Crystal & Space group & System & Functional & Remark & Result \\
\hline
F adatom on hcp Ru(10$\bar{1}$0), one per simulation cell & - & termination whose next layer down is at a depth of 0.78 Å, surface supercell area 92 Å² & PBEsol + Boltzmann transport & the same calculation in r2SCAN missed its lab check & diffuse scattering fraction 1 - p (0 for specular scattering) 0.593; direction-averaged (ρ − ρ$_{bulk}$)·d per surface of a thick film 4.02 μΩ cm nm; resistivity increase due to surface scattering times film thickness, per surface, for thick films carrying current along [1$\bar{2}$10] 4.91 μΩ cm nm; resistivity increase due to surface scattering times film thickness, per surface, for thick films carrying current along [0001] 3.13 μΩ cm nm; non-specular (diffuse) scattering cross section per defect 13.8 Å²; rise in ρd above the clean-surface value, normalised to one defect per nm² 0.93 μΩ cm nm \\
the reaction SiI3CH3* → CH3* + SiI3* on Si-terminated PtSi(011) (axes b < a < c) & - & - & harmonic transition-state theory on r2SCAN+rVV10//rev-vdW-DF2 & the same calculation in rev-vdW-DF2 missed its lab check on barriers; a pose with a barely broken bond is lower; only an estimate, as no saddle converged; further bonds break past the saddle & common logarithm of the rate constant of the back reaction in s⁻¹ per site, at 300 °C and unit coverages -15.2 \\
gaseous Ga(CH2tBu)(acac)(Me) (CH2tBu has SMILES CC(C)(C)[CH2-]) & - & from the crystal with space group P21/c, 4 formula units per primitive cell, hypothetical packing copied from the In analogue & rev-vdW-DF2 & - & dipole moment 2.95 D; ⟨Ga–O⟩ 1.981 angstrom; ⟨Ga–C⟩ 1.972 angstrom \\
LiRhAl$_2$ & Fm$\bar{3}$m & r2SCAN-optimized geometry & r2SCAN+SOC & - & ρλ at constant λ 8.42 ×10⁻¹⁶ Ω m² \\
fluorine-on-oxygen substitutional defect in InGaZnO$_4$ (amorphous) & - & host O site (original neighbors: Ga 1.81 Å, Zn 2.00 Å, In 2.10 Å), Fermi level: CBM, references: 1/2 F$_2$, 1/2 O$_2$ & HISS & a learned potential made the glass; not checked against measurements; one site in one model; includes a lasting rearrangement of the glass & E^f (q = -1) 0.37 eV \\
fragmentation of an isolated Ni(CO)$_2$(N$_2$) molecule into Ni(CO)$_2$⁻ and N$_2$ upon electron attachment & - & - & PBE0-D3(BJ)//ωB97X-D3(BJ) & not checked against measurements; the double hybrid and the other functionals disagree & thermochemical threshold E$_{th}$(0 K) -0.03 eV \\
α-cristobalite SiO2(101) with 4.9 single silanols per nm² & - & band of the symmetric C-H stretch of CH3 bonded to O (2 modes per cell) at the reacting site after the step O-H* + Si(nPr)(OMe)3 → O-Si(nPr)(OMe)2* + MeOH, 1.6 nm² cell & DFT (PBEsol) & the product may have lower forms & average length of the bonds undergoing the stretching vibration 1.104 angstrom \\
non-crystalline In–Ga–Zn oxide with [In]:[Ga]:[Zn] = 4:1:1 & - & In atom (bonded to 5 O; to 6 O without the defect; 2.44 Å from the defect) at an O vacancy (charge +2; the missing O was bonded to 3 In and 1 Zn; nearest metals In at 2.4 Å, In at 2.4 Å, In at 2.5 Å, Zn at 2.5 Å and Zn at 3.2 Å) & DFT (r2SCAN) & such values missed their lab check, which had only other elements; a learned potential made the glass & ¹¹⁵In quadrupole coupling C_Q (eQV_zz/h) -103 MHz; asymmetry η$_Q$ of the quadrupole coupling tensor 0.61 \\
monoclinic HfO2 & P21/c & interstitial Mo, charge +2, spin 1, about Ci symmetry & hybrid DFT (HSE06) & the ground state is unsure & total hafnium spin population 0.03 electrons; total molybdenum spin population 1.56 electrons; total oxygen spin population 0.41 electrons \\
clean TiO$_2$-terminated (001) surface of tetragonal SrTiO$_3$ & - & etch step *OH + *OH → *O + H2O(g) (H2O forming from OH and a neighbouring OH; once the site has reacted with 2 HF), surface unit cell of 1.21 nm² & rev-vdW-DF2//r2SCAN+rVV10 & not checked against measurements; the initial surface may have a lower form & kinetic barrier 0.78 eV; reverse barrier from the adsorbed products 0.10 eV; overall activation energy with desorption included, taken as the largest climb from any state to a later one 1.09 eV \\
native oxide of molybdenum, modeled as amorphous MoO$_3$ with 4.1 OH per nm² & - & reaction O-H* + Mo(cht)(CO)3 → O-Mo(CO)3(cht·H)* (Mo(cht)(CO)3 = tricarbonyl(cycloheptatriene)molybdenum), 1.46 nm² slab cell, gas phase at 10 Pa & transition-state theory on optB88-vdW//r2SCAN+rVV10 & r2SCAN+rVV10 missed its lab check on sticking probabilities; an electron probably moves on adsorption; its electronic state is in doubt; one patch of a glass that a learned potential made; with estimated vibrations & log10 of the net rate per site in s⁻¹ at 150 °C, ignoring competing reactions -12.2; log10 of the net rate per site in s⁻¹ at 250 °C, ignoring competing reactions -9.7; log10 of the net rate per site in s⁻¹ at 350 °C, ignoring competing reactions -8.5; log10 of the net rate per site in s⁻¹ at 450 °C, ignoring competing reactions -7.6 \\
Co(0001) + 1.2 Cl nm⁻² (terrace) & - & etch step *Co + *Cl → CoCl(g) (the Co is an adatom, and takes Cl from the terrace), surface unit cell of 0.84 nm² & transition-state theory on RPBE//r2SCAN+rVV10 & not checked against measurements; the products lie above the transition state & log10(k [s⁻¹]) of the activated step at 25 °C 8.2; log10(k [s⁻¹]) of the activated step at 250 °C 10.2; log10(k [s⁻¹]) of the activated step at 600 °C 11.3 \\